SrV2P4O14 (P-1, triclinic) | TASK | largest spin moment on one atom: 1.986 μB